Computed values

At the r2SCAN+rVV10 level, tetragonal MgF2(100) on a β-K2SO4(001) substrate shows an ideal work of separation (W_sep) of 0.443 J/m², a shortest nearest-neighbour distance across the interface of 2.06 Å and an interface dipole barrier of 2.70 eV.

At the r2SCAN+rVV10 level, monoclinic NbSb2(001) on a cubic ZnS(100) substrate, coincidence cell 2 (remark: this method failed a lab check: work of separation) shows an ideal work of separation (W_sep) of 1.84 J/m².

At the r2SCAN+rVV10 level, C2/m NbSb2(001) on Pmc21 AlGaN2(010) [wurtzite (10-10)], fit 2 (remark: this method failed a lab check: work of separation) shows an ideal work of separation (W_sep) of 2.63 J/m².

According to r2SCAN+rVV10, cubic TiN(100) on a hexagonal Ta4AlC3(0001) substrate, coincidence cell 2 has an ideal work of separation (W_sep) of 2.53 J/m², a shortest nearest-neighbour distance across the interface of 2.21 Å and a work function of TiN minus that of Ta4AlC3 of -2.08 eV.

According to r2SCAN+rVV10, hexagonal VP(10-10) on a hexagonal AlN(10-10) substrate (remark: this method failed a lab check: work of separation) has an ideal work of separation (W_sep) of 1.27 J/m².

According to r2SCAN+rVV10, I4/mmm In(101) on Pm-3m SrTiO3(100) (remark: this method failed a lab check: work of separation) has an ideal work of separation (W_sep) of 0.682 J/m².

At the r2SCAN+rVV10 level, fcc Pt(100) on a hexagonal InN(10-10) substrate, coincidence cell 3 (remark: this method failed a lab check: work of separation) shows an ideal work of separation (W_sep) of 2.83 J/m².

According to r2SCAN+rVV10, cubic NaF(100) on a tetragonal PrOI(001) substrate has an ideal work of separation (W_sep) of 0.176 J/m², a shortest nearest-neighbour distance across the interface of 3.32 Å and an interface dipole barrier of -0.00647 eV.

At the r2SCAN+rVV10 level, cubic BaF2(111) on a trigonal BaMg2As2(0001) substrate shows an ideal work of separation (W_sep) of 1.26 J/m², a shortest nearest-neighbour distance across the interface of 1.97 Å and an interface dipole barrier of -1.68 eV.

At the r2SCAN+rVV10 level, fluorite ThO2(110) on a monoclinic LaTaO4(100) substrate shows an ideal work of separation (W_sep) of 2.53 J/m², a shortest nearest-neighbour distance across the interface of 2.37 Å and an interface dipole barrier of -0.883 eV.

At the r2SCAN+rVV10 level, cubic BaSnO3(110) on an orthorhombic KNbO3(010) substrate, coincidence cell 2 shows an ideal work of separation (W_sep) of 2.97 J/m², a shortest nearest-neighbour distance across the interface of 2.02 Å and an interface dipole barrier of 0.156 eV.

At the r2SCAN+rVV10 level, orthorhombic BaSiO3(001) on a cubic ZnSe(100) substrate shows an ideal work of separation (W_sep) of 0.826 J/m², a shortest nearest-neighbour distance across the interface of 1.94 Å and an interface dipole barrier of -2.17 eV.

According to r2SCAN+rVV10, Pm-3m KMgF3(100) on I4/mmm Ca4P2O(001) has an ideal work of separation (W_sep) of 0.709 J/m², a shortest nearest-neighbour distance across the interface of 2.44 Å and an interface dipole barrier of -0.573 eV.

At the r2SCAN+rVV10 level, fcc Pd(110) on a cubic CdTe(110) substrate (remark: this method failed a lab check: work of separation) shows an ideal work of separation (W_sep) of 2.30 J/m².

According to r2SCAN+rVV10, Imma Zn2SnO4(100) [spinel (110)] on F-43m SiC(110) has an ideal work of separation (W_sep) of 2.83 J/m², a shortest nearest-neighbour distance across the interface of 1.63 Å and an interface dipole barrier of 0.642 eV.

At the r2SCAN+rVV10 level, fluorite CaF2(111) on a tetragonal CaMoO4(112) substrate shows an ideal work of separation (W_sep) of 0.780 J/m², a shortest nearest-neighbour distance across the interface of 2.20 Å and an interface dipole barrier of 0.481 eV.

According to r2SCAN+rVV10, orthorhombic Ag3Sn(001) on a tetragonal SnO2(101) substrate (remark: this method failed a lab check: work of separation) has an ideal work of separation (W_sep) of 1.18 J/m².

At the r2SCAN+rVV10 level, cubic SrF2(111) on a hexagonal CaIn2P2(0001) substrate shows an ideal work of separation (W_sep) of 0.394 J/m², a shortest nearest-neighbour distance across the interface of 3.32 Å and an interface dipole barrier of -0.310 eV.

At the r2SCAN+rVV10 level, rhombohedral KSmS2(0001) on a rhombohedral Ba3W2O9(11-23) substrate shows an ideal work of separation (W_sep) of 0.305 J/m², a shortest nearest-neighbour distance across the interface of 2.50 Å and an interface dipole barrier of -1.62 eV.

At the r2SCAN+rVV10 level, hexagonal NbN(10-10) on a cubic BeS(110) substrate (remark: this method failed a lab check: work of separation) shows an ideal work of separation (W_sep) of 0.363 J/m².

At the r2SCAN+rVV10 level, hexagonal TiB2(0001) on a cubic GaP(110) substrate (remark: this method failed a lab check: work of separation) shows an ideal work of separation (W_sep) of 3.57 J/m².

According to r2SCAN+rVV10, the interface between Ni(001) and X2 oxyorthosilicate-type Y2SiO5(−111) (remark: this method failed a lab check: a work of adhesion's change between two substrates) has a separation work of 1.43 J/m², an adhesion work (no more than twice the surface energy of the metal) of 1.43 J/m² and a θc of 121 degrees.

According to r2SCAN+rVV10, Fd-3m Si(110) on P21/m In6S7(101) has an ideal work of separation (W_sep) of 1.40 J/m², a shortest nearest-neighbour distance across the interface of 2.19 Å and an interface dipole barrier of 0.0197 eV.

At the r2SCAN+rVV10 level, I41/amd HfSiO4(100) on P4mm PbTiO3(100) shows an ideal work of separation (W_sep) of 1.61 J/m², a shortest nearest-neighbour distance across the interface of 1.90 Å and an interface dipole barrier of 1.78 eV.